Ag2Ni3Y (P6/mmm) by GGA-PBEsol => atomic volume 15.5 A^3/atom
SnPb5S4Se2 (P-3m1) by GGA-PBEsol => C44 50.04 GPa, ν (Hill average) 0.269, polycrystalline longitudinal elastic wave velocity vl 3.611 km/s, transverse wave speed cT in a polycrystalline solid 2.028 km/s, ΘD (elastic) 226.3 K
ordered La2YSn0.5Si0.5C (I4/mmm) by HSE => transverse wave speed cT in a polycrystalline solid 2.996 km/s, ΘD (elastic) 332.5 K
AlBSb2 (P-4m2) by GGA-PBEsol => lowest zone-center optical phonon frequency (negative if imaginary) 73.52 cm^-1
ZnNbZr (I4mm) by r²SCAN+SOC => atomic volume 18.2 A^3/atom
PdAgNi2Ti8 (I4/mmm) by HSE03 => atomic volume 15.5 A^3/atom
Al5InP6 (R3), in the InGa5P6 lattice by LDA => calculated energy gap 1.76 eV
Cs2SiCl5Br (I4mm), in the Cs2GeCl5Br lattice by LDA => calculated energy gap 2.78 eV
ordered AlP0.375As0.5Sb0.125 (Pm) by r²SCAN => a-axis lattice constant 6.937 Å, b-axis length 4.006 Å, lattice constant c 13.28 Å, crystallographic density Dx 3.336 g/cm3, average nearest-neighbor distance ⟨dNN⟩ 2.417 Å, conventional unit-cell parameter β 100.1 °
SnSbAsO6 (P312) by HSE => calculated minimum direct band gap 3.040 eV, directionally averaged hole effective mass (harmonic mean) 0.556 m0, shear modulus (VRH average) 49.29 GPa, Hill Young's modulus EH 129.6 GPa, C11 262.3 GPa, C12 127.5 GPa
BiInO4 (P2/c), -1.5% biaxial strain parallel to (001) by HSE => calculated minimum direct band gap 1.319 eV, elastic strain energy 4.603 meV atom⁻¹, mean biaxial stress (tension positive) -3.887 GPa
LiTa3O8 (C2/c) by GGA-PBEsol => formation enthalpy -2.84 eV/atom